Calculated properties

Cu2ZnSiS3Te [Amm2], Cm order with 42% unlike pairs by PET-OMat-S (machine-learned potential) -> bulk modulus 68 GPa